DFT results

GaN capped with Si3N4 on its polar surfaces, N atom (bonded to 4 Si at 1.82 to 2.02 Å; 4.6 Å from the defect's centre; 5.5 Å into the amorphous Si3N4 from the interface at the N face (000-1) of GaN) at an N vacancy (charge +3; 5.1 Å into the amorphous Si3N4 from the interface at the Ga face (0001) of GaN) in a stack by hybrid DFT (HSE06) (remark: one small model of the interface; includes a wider rearrangement of the stack; a lower structure may be missing) → ground-state intrinsic atomic orbital charge q_IAO of N -1.05 e
layer of SiO2 on top of Si3N4, N atom (bonded to 3 Si at 1.66 to 1.84 Å; 2.8 Å from the defect's centre; 0.9 Å into the amorphous Si3N4 from the interface) at an O vacancy (charge -2; 0.4 Å into the amorphous SiO2 from the interface) in a stack by hybrid DFT (HSE06) (remark: one small model of the interface; the carrier is trapped on other atoms nearby) → ground-state intrinsic atomic orbital charge q_IAO of N -1.13 e